First-principles data

* the gas-phase dissociation SnH3(NH2)⁺ → SnH2(NH2)⁺ + H: ωB97M-V//ωB97X-D3(BJ) (remark: not checked against measurements) E$_{diss}$ at 0 K 1.23 eV
* loss of F⁻ from gaseous ReF⁻ leaving a neutral Re atom: ωB97M-V//ωB97X-D3(BJ) (remark: not checked against measurements; includes a large, rough spin-orbit shift) E$_{diss}$ at 0 K 2.30 eV
* anion dissociation (SiHClI⁻ → SiHCl⁻ + I, gas phase): ωB97M-V//ωB97X-D3(BJ) (remark: not checked against measurements) E$_{diss}$ at 0 K 3.34 eV
* the gas-phase dissociation SiHFCl2⁺ → SiHCl2⁺ + F: ωB97M-V//ωB97X-D3(BJ) (remark: not checked against measurements) E$_{diss}$ at 0 K 2.81 eV
* the gas-phase dissociation GaEtCl2⁻ → GaEtCl⁻ + Cl: ωB97M-V//ωB97X-D3(BJ) (remark: not checked against measurements) E$_{diss}$ at 0 K 3.62 eV
* anion dissociation (AsOBr$_{3}$⁻ → AsOBr$_{2}$⁻ + Br, gas phase): ωB97M-V//ωB97X-D3(BJ) (remark: not checked against measurements) E$_{diss}$ at 0 K 1.01 eV
* NSi$_{2}$H$_{6}$⁻ loss from SiCl$_{3}$(NSi$_{2}$H$_{6}$)⁻ to form SiCl$_{3}$ in the gas phase: ωB97M-V//ωB97X-D3(BJ) (remark: not checked against measurements) E$_{diss}$ at 0 K 2.53 eV
* gas-phase unimolecular decomposition of the NiOF cation to NiF + O⁺: ωB97M-V//ωB97X-D3(BJ) (remark: not checked against measurements; unsure, as CCSD(T) disagrees; the double hybrid and the other functionals disagree; a ground state's spin is unsure) E$_{diss}$ at 0 K 6.00 eV